Simulation summary

Crystal; Space group; System; Functional; DOS within ~0.4 eV of EF [states/eV per atom]
Ni5Sn3; Cmmm; -; HSE03; 0.368
MgCu2-type lanthanum dialuminide; -; Sn_Al, 1 of 32 replaced; r²SCAN-L; 0.542
TaGe; F4̄3m, cubic; -; SCAN; 0.728
Y₄Rh₃Au; P4/mmm, tetragonal; v_Y (q = 0) (14-fold site), 32-atom supercell; mTASK; 0.495
IrRhIn2; P4/mmm; neutral In-on-Rh antisite, 32-atom cell; HSE06 hybrid DFT; 0.353
Ta5Nb2MoC8; C2/m; V substituting for Nb, 1 in 4; DFT (PBEsol); 0.346
Sc₂Pt₄AlGe; Amm2, orthorhombic; -; r2SCAN meta-GGA; 0.289
La4Pt2AuPb; Pmm2; -; vdW-DF3-opt1; 0.781